Calculated properties

## adsorbed Re cluster of size n = 3 on Al(111), energetically best arrangement flat on the substrate
r2SCAN+rVV10 results
shortest Re-Re distance in the cluster: 2.44 angstrom
nearest-neighbor distance to a surface Al atom: 2.48 angstrom
total Hirshfeld spin moment of the cluster: 1.6 Bohr magnetons
binding energy of the cluster to the surface, relative to the free cluster in the same frozen geometry (positive if bound): 10.19 eV

## Re_2 on clean TiC(100), energetically best arrangement flat on the substrate
r2SCAN+rVV10 results
shortest Re-Re distance in the cluster: 2.45 angstrom
nearest-neighbor distance to a surface C atom: 1.96 angstrom
cluster net charge from Bader analysis: 0.85 e
total Hirshfeld spin moment of the cluster: 0.8 Bohr magnetons
binding energy of the cluster to the surface, relative to the free cluster in the same frozen geometry (positive if bound): 7.77 eV

## a 6-atom Re cluster on bare β-Mo2N(001), lowest heaped or upright form
PBEsol results
shortest Re-Re distance in the cluster: 2.44 angstrom
nearest-neighbor distance to a surface N atom: 2.01 angstrom
cluster net charge from Bader analysis: -0.62 e
total Hirshfeld spin moment of the cluster: 0.0 Bohr magnetons
binding energy of the cluster to the surface, relative to the free cluster in the same frozen geometry (positive if bound): 20.31 eV